Computed values

With r²SCAN, we obtain for Al2AsSb [P3m1] (remark: doubtful: it includes the strain energy of another functional's geometry) a ΔEf of -0.41 eV atom⁻¹.